Calculated properties

| Compound | Symmetry | Case | Functional | Remark | Result |
|---|---|---|---|---|---|
| infinite-layer CaCuO₂ | - | at 600 K | DFT (r2SCAN) | - | Λ_median of heat-carrying phonons 3.9 nm; κ-weighted median phonon speed 4.0 km s⁻¹; median phonon scattering time for heat-carrying modes 1.1 ps |
| triclinic Sr₃P₄O₁₃ | P1̄ | - | DFT (r2SCAN) | - | electronic contribution to the dielectric constant 2.62; phonon contribution to the static permittivity 6.91; index of refraction 1.62; birefringence 0.024; below-bandgap Fresnel reflectance 0.056; electronic polarizability αe 22.6 Å³ per formula unit |
| bixbyite In2O3 | Ia-3 | - | DFT (r2SCAN) | - | In-projected ⟨ωph⟩ 175 cm-1; O-projected ⟨ωph⟩ 429 cm-1 |
| orthorhombic CaAu₂ | Imma | - | DFT (r2SCAN) | - | single-axis rms displacement u_rms (Ca, 298 K) 0.126 angstrom; single-axis rms displacement u_rms (Au, 298 K) 0.137 angstrom |
| Ba3GeO | Pnma | - | r2SCAN + SOC | The undoped crystal's own electrons and holes change the coefficient by 10 μV/K or more up to 10¹⁹ per cm³ at 600 K and up to 10²⁰ at 900 K, and the second set's often at heavier doping and lower temperature too. Those values hang on the gap, and on giving electrons and holes the same relaxation time. r2SCAN usually makes a gap too narrow. HSE06 gives these bands a gap of 0.57 eV | intrinsic σ/τ at 300 K 0.00040 ×10¹⁸ per Ω m s; intrinsic σ/τ at 600 K 0.086 ×10¹⁸ per Ω m s; intrinsic σ/τ at 900 K 0.67 ×10¹⁸ per Ω m s |
| orthorhombic InB₄O₇ | Pmn2₁ | - | r2SCAN and HSE06 | - | electronic contribution to the dielectric constant 3.86; phonon contribution to the static permittivity 11.6; index of refraction 1.96; birefringence 0.047; below-bandgap Fresnel reflectance 0.106; electronic polarizability αe 11.8 Å³ per formula unit |
| monoclinic Ca₅MnSe₆ | C2/m | - | r2SCAN+rVV10 | - | largest phonon frequency in the Brillouin zone 271 cm-1; highest LO phonon frequency at Γ 266 cm-1; average phonon frequency 150 cm-1; θD (from mean phonon frequency) 287 K; largest phonon band gap 0 cm-1; zero-point energy 27.8 meV per atom |
| tetragonal Ag₂CdSiSe₄ | I4̄2m | - | DFT (r2SCAN) | - | ordinary refractive index 2.680; refractive index for polarisation parallel to the c-axis 2.698 |
| rhombohedral Cu₂Cr₃TiS₈ | R3̄m | at 600 K | DFT (r2SCAN) | metallic, and in good metals electrons carry most of the heat; the lattice part leaves out scattering by electrons, so may be too high | κL along a 4.6 W m-1 K-1; b-axis lattice thermal conductivity 4.6 W m-1 K-1; lattice thermal conductivity along [001] 3.9 W m-1 K-1 |
| CsCl-type LaHg | Pm3̄m | - | DFT (r2SCAN) | - | average on-site force constant of La 54 N/m; average on-site force constant of Hg 33 N/m |
| monoclinic C₈H₁₆Au₂N₈Zn | C2/m | free carriers (electrons) | HSE06 + SOC | - | absolute Seebeck coefficient S(T = 900 K) at doping level N = 1e+18 cm⁻³ -655 μV/K; absolute Seebeck coefficient S(T = 900 K) at doping level N = 1e+19 cm⁻³ -456 μV/K; absolute Seebeck coefficient S(T = 900 K) at doping level N = 1e+20 cm⁻³ -257 μV/K; absolute Seebeck coefficient S(T = 900 K) at doping level N = 1e+21 cm⁻³ -49 μV/K |
| orthorhombic BaSrMgSb₂ | Cmc2₁ | - | r2SCAN+rVV10 | - | Ba rms displacement from equilibrium along a, ⟨u_a²⟩^(1/2), at 298 K 0.111 angstrom; r.m.s. amplitude of vibration of barium parallel to the b axis at 298 K 0.108 angstrom; u_rms,∥c(Ba, 298 K) 0.163 angstrom; Sr rms displacement from equilibrium along a, ⟨u_a²⟩^(1/2), at 298 K 0.102 angstrom; r.m.s. amplitude of vibration of strontium parallel to the b axis at 298 K 0.128 angstrom; u_rms,∥c(Sr, 298 K) 0.100 angstrom |
| Ba2SrHf2O7 | I4/mmm | holes | r2SCAN + SOC | - | maximum PF/τ at 300 K 27 ×10¹⁰ W/(m K² s); maximum PF/τ at 600 K 37 ×10¹⁰ W/(m K² s); maximum PF/τ at 900 K 42 ×10¹⁰ W/(m K² s) |
| LaVF5 | C2/c | - | r2SCAN+U | without LO-TO splitting | highest optical phonon frequency at Γ 511 cm-1 |
| langasite-type La₃Ga₅ZrO₁₄ | - | at 300 K | DFT (r2SCAN) | - | κL along a 1.2 W m-1 K-1; b-axis lattice thermal conductivity 1.2 W m-1 K-1; lattice thermal conductivity along [001] 1.8 W m-1 K-1 |
| orthorhombic CsK₂AuO₂ | Pnma | at 300 K | DFT (r2SCAN) | - | upper cut-off frequency enclosing 50% of the integrated spectral thermal conductivity κ(ω) for 100 nm grains 32 cm-1; upper cut-off frequency enclosing 90% of the integrated spectral thermal conductivity κ(ω) for 100 nm grains 139 cm-1 |
| orthorhombic Sc₄GeTe₃ | Cmmm | - | DFT (r2SCAN) | - | orientation-averaged linear expansion coefficient α(300 K) 12.6 ppm/K; mean coefficient of linear thermal expansion from 300 to 1000 K 13.3 ppm/K; coefficient of thermal expansion at 300 K in the full quasiharmonic approximation 13.5 ppm/K; electronic contribution to the thermal expansion coefficient 0.2 ppm/K; Grüneisen parameter γ at 300 K 1.56; rate of pressure rise with temperature at constant volume at 300 K 2.5 MPa/K |
| hexagonal La₂O₂Se | P6₃/mmc | at 600 K | DFT (r2SCAN) | - | upper cut-off frequency enclosing 50% of the integrated spectral thermal conductivity κ(ω) for 100 nm grains 79 cm-1; upper cut-off frequency enclosing 90% of the integrated spectral thermal conductivity κ(ω) for 100 nm grains 133 cm-1 |
| rhombohedral Ba₄Ta₂WO₁₂ | R3m | holes | r2SCAN + SOC | The holes are so heavy that they may hop rather than move in bands, which the calculation assumes | absolute Seebeck coefficient S(T = 300 K) at doping level N = 1e+18 cm⁻³ 789 μV/K; absolute Seebeck coefficient S(T = 300 K) at doping level N = 1e+19 cm⁻³ 591 μV/K; absolute Seebeck coefficient S(T = 300 K) at doping level N = 1e+20 cm⁻³ 393 μV/K; absolute Seebeck coefficient S(T = 300 K) at doping level N = 1e+21 cm⁻³ 198 μV/K |
| orthorhombic Tb₂SnS₅ | Pbam | - | hybrid DFT (HSE06) | - | S (undoped, τ ∝ 1/DOS, 600 K) -775 μV/K; S (undoped, τ ∝ 1/DOS, 900 K) -518 μV/K |
| monoclinic TeSe₂ | P2₁ | - | r2SCAN+rVV10 and r2SCAN | - | effective e33 along the optimum direction 1.95 C m⁻²; largest longitudinal piezoelectric charge coefficient 109 pC/N; maximum shear piezoelectric coefficient d 147 pC/N; magnitude of dh 49.0 pC/N; highest longitudinal piezoelectric coefficient g 250 mV m/N; max. coupling kt² 45.6 % |
| monoclinic AgNiF₆ | P2₁/c | at 300 K | r2SCAN+U | - | lattice contribution to the thermal conductivity along a within one grain of size 100 nm 5.3 W m-1 K-1; intragrain lattice thermal conductivity along b for a grain size of 100 nm 5.9 W m-1 K-1; c-axis lattice thermal conductivity of a single 100 nm grain 5.1 W m-1 K-1 |
| Hg3TeSe2 | Cc | - | r2SCAN + SOC | The undoped crystal's own electrons and holes change the coefficient by 10 μV/K or more up to 10¹⁹ per cm³ at 300 K, up to 10²⁰ at 600 K and up to 10²⁰ at 900 K, and the second set's often at heavier doping and lower temperature too. Those values, of which some even have their sign reversed, hang on the gap, and on giving electrons and holes the same relaxation time. r2SCAN can close a real gap. HSE06 gives these bands a gap of 0.01 eV | intrinsic σ/τ at 300 K 0.78 ×10¹⁸ per Ω m s; intrinsic σ/τ at 600 K 2.1 ×10¹⁸ per Ω m s; intrinsic σ/τ at 900 K 3.8 ×10¹⁸ per Ω m s |
| rhombohedral NaTbS₂ | R3̄m | free carriers (electrons) | r2SCAN + SOC | - | maximum PF/τ at 300 K 12 ×10¹⁰ W/(m K² s); maximum PF/τ at 600 K 34 ×10¹⁰ W/(m K² s); maximum PF/τ at 900 K 62 ×10¹⁰ W/(m K² s) |